single Pd atom adsorbed on W(100) by r2SCAN+rVV10 (remark: the slab's magnetism may be an artefact) -> nearest-neighbour distance to W at the preferred adsorption site 2.62 Å, vertical adatom height in the most favourable adsorption site, referenced to the clean surface's outermost atom 1.51 Å, q_Bader at the most stable adsorption site -0.68 e, abs(m_s) of the adatom from Hirshfeld partitioning, lowest-energy adsorption site 0.00 μ_B
Al7N8Sc (Cm), Mn_Sc, an ordered alloy by r2SCAN with HSE06 band edges (remark: less sure for a partly filled d or f shell; the host's gap may be too narrow; this method missed its lab check) -> trap level E_t − E_v (+1/+2) 1.52 eV, trap depth E_c − E_t (+1/+2) 3.83 eV, trap level E_t − E_v (0/+1) 2.12 eV, trap depth E_c − E_t (0/+1) 3.23 eV, trap level E_t − E_v (-1/0) 2.88 eV, trap depth E_c − E_t (-1/0) 2.47 eV
RuCp2 adsorbed on bare α-Al2O3(1-102), coverage 0.82 per nm², intact by RPBE-D3//r2SCAN+rVV10 (remark: not checked against measurements) -> electronic adsorption energy ΔE_ads, exothermic negative -0.77 eV
low-cristobalite SiO2(101) (single-silanol coverage: 4.9 nm⁻²), band of the bend of OH bonded to Hf and Si (one mode per cell) at the reacting site after the step O-HfCl3* + glycol → O-HfCl2(OCH2CH2OH)* + HCl (earlier: HfCl4 binds at O-H and loses Cl as HCl), 1.6 nm² cell by r2SCAN+rVV10 (remark: not checked against measurements; the product may have lower forms) -> IR intensity per cell with the field normal to the surface 310 km/mol
Si-Si scission by HF2⁻(aq) (Si model cluster: Si(SiH3)F2-SiH3), 4 further explicit waters, etchant at 1 mol/L, associative path by PBE0-D3(BJ)/SMD//B3LYP-D4 (remark: this method missed its lab check; in ωB97M-V/SMD it lies below a neighboring minimum, so is no barrier from that side) -> Gibbs free energy change at 25 °C from the separated reactants to transition state 4 (in which 2 H transfers occur) 27.9 kJ/mol
amorphous indium-gallium oxide (1:1 In:Ga), O atom (bonded to 3 In and 1 Ga; to 2 In and 1 Ga without the defect; 3.65 Å from the defect) at an O vacancy (charge +2; the missing O was bonded to 3 In and 1 Ga; nearest metals In at 2.4 Å, In at 2.4 Å, Ga at 2.5 Å, In at 2.6 Å and Ga at 3.1 Å) by r2SCAN meta-GGA (remark: such values missed their lab check; a learned potential made the glass; includes a lasting rearrangement of the glass) -> ¹⁷O QCC (C_Q) -2.23 MHz, quadrupolar asymmetry 0.74
amorphous In-Zn oxide (In:Zn = 1:2), O atom (neighbours Zn at 1.98 Å (which has 4 O), Zn at 1.99 Å (4 O), Zn at 2.00 Å (4 O), In at 2.08 Å (5 O); 2.38 Å from the defect) at an O vacancy (charge +2; the missing O was bonded to 2 In and 2 Zn; nearest metals In at 2.4 Å, Zn at 2.5 Å, Zn at 2.7 Å, In at 2.8 Å and Zn at 2.9 Å), 1 eV broadening, energy scale calibrated to ZnO's measured peak by r2SCAN with half a core hole (remark: such values missed their lab check; a learned potential made the glass; includes a lasting rearrangement of the glass) -> oxygen K-edge photoabsorption onset (defined by σ reaching 0.25 Mb) 531.36 eV, O K-edge XAS intensity-weighted average energy (IWAE, 528–548 eV) 539.05 eV, O K-edge XAS peak position (1st of 6 peaks) 534.1 eV, position of the 2nd of 6 oxygen K-edge absorption peaks 535.8 eV, hν at O K-edge XAS peak 3 of 6 537.3 eV, O K-edge XAS peak position (4th of 6 peaks) 539.1 eV
*NH3 + *O → *NH2 + *OH on the mixed Hf/N-terminated HfN(100) surface by rev-vdW-DF2 (remark: this method missed its lab check; a lower minimum lies just before the saddle; the top lies below the separated reactants or products) -> activation energy relative to the separately adsorbed reactants -0.45 eV
cubic AsB, nearest-neighbor V_B–H_i pair, charge -2, nearly C3v symmetry, atom: the defect's H, with 1 As as neighbours by r2SCAN meta-GGA (remark: the structure may be metastable in r2SCAN; may depend on the cell's size and k-points; nearly free or unstable along this axis, and far from harmonic) -> on-site force constant along the softest direction (all other atoms fixed) 0.01 eV/Å²
GaP, Ar_i diffusion, path: the lowest for long-range travel, charge 0 by r2SCAN meta-GGA (remark: not checked against measurements) -> ΔP_min, lowest principal value of the transition-state elastic dipole tensor less the orientational average of the ground-state one (P > 0 for expansion) -4.6 eV, ΔP_2 (ΔP_1 ≤ ΔP_2 ≤ ΔP_3), principal values of the saddle-point elastic dipole minus the orientation-averaged ground-state dipole, positive = expansive -3.0 eV, largest principal value of the saddle-point elastic dipole tensor relative to the orientationally averaged ground-state dipole tensor (positive for lattice expansion) 12.2 eV
amorphous indium-gallium oxide (1:5 In:Ga), O atom (bonded to 1 In and 2 Ga; 3.45 Å from the defect) at an O vacancy holding one H (charge +1; as H on metal; the missing O was bonded to 1 In and 2 Ga; nearest metals Ga at 1.7 Å, In at 2.1 Å, Ga at 2.3 Å, Ga at 3.2 Å and Ga at 3.4 Å) by r2SCAN meta-GGA (remark: such values missed their lab check; a learned potential made the glass) -> ¹⁷O QCC (C_Q) 5.81 MHz, quadrupolar asymmetry 0.38
additional Br atom in a-Ru50Ta50, mean over cells, without zero-point energy by RPBE on rescaled r2SCAN geometries (remark: not checked against measurements; a site's energy may be too low, if the glass itself settled; a most stable site has a host atom moved to another place, and a lower one may have been missed; a learned potential made the glass) -> energy change per atom on dissolving from Br2 gas into the most stable site 1.94 eV
first transition state in the aqueous oxidation of the Si-Si bond of Si(OH)3-Si(SiH3)(GeH3)2 (a cluster model of SiGe) by HO2⁻, 3 further explicit waters, etchant at 1 mol/L, multistep oxidation; at this point: Si-O forms and H transfer by ωB97M-V/SMD//B3LYP-D4 -> WBI of the Si–Si bond to the leaving group 0.83, intrinsic atomic orbital (IAO) charge on the Si center 1.57 e, IAO charge on the leaving Si -0.18 e, Si-O Wiberg bond order (forming bond) 0.24
ferroelectric orthorhombic HfO2, O_i, net spin 0 μB at charge 0 and 1 μB at charge -1 by DD-r2SCAN (remark: a lower electronic state was found; one charge is never the lowest (negative U); such values missed their lab check) -> relaxation energy in charge state 0, from the equilibrium geometry of charge state -1 2.95 eV, Huang-Rhys parameter for charge state 0, from the relaxed geometry of charge state -1 55, effective phonon frequency ħΩ for charge state 0 in the 0/-1 configuration coordinate diagram 51 meV, effective phonon frequency ħΩ for charge state -1 in the 0/-1 configuration coordinate diagram 38 meV
C (Fd-3m), Ir on C's site, net spin 1 μB at charge 0 and 0 μB at charge -1 by HSE06 hybrid DFT (remark: such values missed their lab check) -> relaxation energy in charge state 0, from the equilibrium geometry of charge state -1 0.23 eV, Huang-Rhys parameter for charge state 0, from the relaxed geometry of charge state -1 9.1, effective phonon frequency ħΩ for charge state 0 in the 0/-1 configuration coordinate diagram 25 meV, relaxation energy in charge state -1, from the equilibrium geometry of charge state 0 0.26 eV, Huang-Rhys parameter for charge state -1, from the relaxed geometry of charge state 0 9.5, effective phonon frequency ħΩ for charge state -1 in the 0/-1 configuration coordinate diagram 28 meV
amorphous 10:1:1 indium-gallium-zinc oxide, Zn atom (bonded to 4 O; 3.42 Å from the defect) at an O vacancy holding one H (charge -1; as H on metal; the missing O was bonded to 4 In; nearest metals In at 2.0 Å, In at 2.0 Å, In at 2.5 Å, In at 2.5 Å and Zn at 3.4 Å) by HSE06 on r2SCAN geometries (remark: such values missed their lab check; a learned potential made the glass; it may ionize in a larger cell; metals trap two of the electrons, and in HSE06 such forms are almost never as stable as charge +1; the sign means little, as η is near 1) -> ⁶⁷Zn quadrupolar coupling constant C_Q 14.6 MHz
perovskite SrZrO3 with 2 Nd for Sr and 1 Sr vacancy in 8 formula units, lowest arrangement found, stress-free, space group Pm, pseudocubic axes a ≤ b ≤ c, single domain at 0 K and fixed strain by DFT-LDA (remark: the same calculation in r2SCAN+rVV10 missed its lab check) -> mean zero-frequency dielectric permittivity ε(0) 27.8, static dielectric constant along a 29.7, static permittivity in the b direction 27.9, static ε_r along c 25.8
beta-Ga2O3 (C2/m), nearest-neighbor Hf_Ga–Li_Ga pair, in its lowest form at each charge by HSEsol (remark: its two charges lie on unlike sites or axes; not checked against measurements) -> trap level E_t − E_v (0/+1) 0.81 eV, d(E_T − E_V)/dp, +1/0 level 1 meV/GPa, pressure coefficient of the energy separation from the (+1/0) level up to the CBM 44 meV/GPa
the reaction CH3CHCH2* → CH3CHCH* + H* on Al-terminated D023-ZrAl3(110) by optB88-vdW//rev-vdW-DF2 (remark: not checked against measurements) -> surface reaction energy ΔE, each adsorbate in its own cell 0.14 eV
HfO4Zr (Pc), N_i, net spin 1 μB at charge +4 and 0 μB at charge +3, in a metastable form at charge +3 by DD-r2SCAN (remark: one charge is never the lowest (negative U); an unsure charge correction; the host itself traps this carrier about as well) -> trap level E_t − E_v (+3/+4) 0.96 eV, trap depth E_c − E_t (+3/+4) 5.37 eV
amorphous indium-zinc oxide (5:1 In:Zn), In atom (with a share of the trapped electrons; neighbours O at 2.19, 2.24, 2.40 and 2.50 Å; nearest metal Zn at 2.62 Å; 1.8 Å from the defect) at an O vacancy with one H 2.8 Å away (charge -1; as H on metal; the missing O was bonded to 2 In and 1 Zn; the metals nearest to the vacant site are In at 1.8 Å, Zn at 1.9 Å, In at 2.5 Å, Zn at 2.7 Å and In at 3.6 Å) by HSE06 ΔSCF on r2SCAN geometries (remark: not checked against measurements; a learned potential made the glass; it may ionize in a larger cell; metals trap two of the electrons, and in HSE06 such forms are almost never as stable as charge +1; without the cell's charged background, about 0.2 eV higher per unit of positive charge) -> In 3d core-level binding energy shift relative to the In average in the defect-free film -0.67 eV
H interstitial near the 4H-SiC(11-20)/nitrided SiO2 interface, 0.2 Å into the 4H-SiC from interface 1, bonded to 1 N at charge +1, bonded to 1 Si at charge -1 by HISS (remark: one site in one model; shallow levels aren't counted) -> thermodynamically stable charge state with E_F at the 4H-SiC valence band maximum 1 e, lowest-formation-energy charge state at the 4H-SiC conduction band minimum -1 e
Al3Ru2 (I4/mmm), neutral V_Ru by optB86b-vdW on r2SCAN geometries (remark: not checked against measurements) -> E_form vs. elemental bulk Ru 2.38 eV
an extra Cd atom in amorphous Si3N4, charge 0, mean over cells by PBEsol on r2SCAN geometries (remark: not checked against measurements; a learned potential made the glass; the guest binds to a flaw of the glass in some cells; a lower path may be missing) -> overall barrier to travel 10 Å from the most stable position 4.59 eV
α-quartz GeO2, nearest-neighbor P_Ge–V_Ge pair, charge -1, C1 symmetry, local vibrational mode: the 4th highest of 6 found about its light atoms, in a phonon gap by r2SCAN meta-GGA (remark: further local modes may be missing; may lie within the host's longitudinal optical band) -> fractional contribution of the defect's oxygen atom to the kinetic energy of the mode 0.63, modal KE fraction (O neighbor, 1.47 Å from defect O) 0.15, fraction of the mode's kinetic energy on a Ge atom 1.81 Å from the defect's O atom 0.13, tilt of the defect O atom's oscillation direction away from the c-axis 56 °
amorphous gallium-zinc oxide (1:1 Ga:Zn), O atom (neighbours Ga at 1.81 Å (which has 4 O), Ga at 1.81 Å (4 O), Zn at 2.07 Å (4 O); 3.29 Å from the defect) at an O vacancy (charge +2; the missing O was bonded to 2 Ga and 1 Zn; nearest metals Ga at 1.6 Å, Ga at 2.0 Å, Zn at 2.0 Å, Zn at 3.0 Å and Zn at 3.4 Å) by LAK ΔSCF on r2SCAN geometries (remark: not checked against measurements; a learned potential made the glass; includes a lasting rearrangement of the glass; without the cell's charged background, about 0.2 eV higher per unit of positive charge) -> O 1s core-level binding energy shift relative to the O average in the defect-free film -0.23 eV
elementary step IrH(PF3)4* → Ir(PF3)4* + H* on NH-covered Ir(111) with 5.6 preadsorbed NH per nm², 1.61 nm² cell by optB88-vdW//rev-vdW-DF2 (remark: the same calculation in rev-vdW-DF2 missed its lab check on clean surfaces' barriers; the layer has a lower arrangement that the search missed; the search may have missed a lower arrangement of the layer) -> E_a from the adsorbed reactant 0.49 eV, transition-state energy referenced to the vapor-phase reactant -0.54 eV
the reaction Al(dmap)I* → AlI* + dmap* on Al-terminated Ni2Al3(10-11), dmap: 1-dimethylamino-2-propoxide by harmonic transition-state theory on rev-vdW-DF2 (remark: this method missed its lab check on barriers; DFT didn't follow the whole path) -> log10 of the forward rate constant in s⁻¹ at 200 °C 3.6, log10 of the forward rate constant in s⁻¹ at 300 °C 5.2, log10 of the forward rate constant in s⁻¹ at 400 °C 6.4, log10 of the reverse reaction rate per site in s⁻¹ at unit coverages and 300 °C 5.4
Mo(110), with half a layer of O in threefold hollows (2×1), one impact of a neutral 25 eV Ar atom, incident along the normal, aimed at a point 0.1 Å from the highest atom, which is O, on a line that passes 0.10 Å from O 1.1 Å above the top and 1.65 Å from Mo at the top, slab at 0 K, depths below the host's highest atom, negative above it by r2SCAN molecular dynamics (remark: one trajectory, not a mean) -> projectile kinetic energy E_k at time 1.2 fs 25.02 eV, projectile kinetic energy E_k at time 7.1 fs 24.85 eV, projectile kinetic energy E_k at time 13.1 fs 23.21 eV, projectile kinetic energy E_k at time 19.6 fs 14.91 eV, projectile kinetic energy E_k at time 24.6 fs 6.77 eV, projectile kinetic energy E_k at time 32.8 fs 1.35 eV
the gas-phase oxidative addition Pt(CH3)2(cod) + CH3CH2I → Pt(C2H5)(CH3)2(cod)I, cod: 1,5-cyclooctadiene by PW6B95-D3(BJ)//ωB97X-D3(BJ) (remark: the same calculation in ωB97M-V missed its lab check on activation energies; backside and radical paths weren't searched) -> enthalpy of the singlet transition state relative to the separated reactants at 298 K 142.0 kJ/mol
Ga(C2H5)(CH3)2 + Zn(C2H5)2 → Ga(C2H5)2(CH3) + Zn(C2H5)(CH3) (gas-phase ligand exchange) by ωB97M-V on a saddle from the learned potential OrbMol-v2 (remark: not checked against measurements; DFT didn't confirm this saddle) -> singlet transition-state energy without ZPE relative to the free reactants -32.3 kJ/mol
wurtzite BeO, V_O, net spin 1 μB at charge +1 and 0 μB at charge 0 by r2SCAN meta-GGA (remark: this method missed its lab check) -> trap level E_t − E_v (0/+1) 3.34 eV, trap depth E_c − E_t (0/+1) 5.22 eV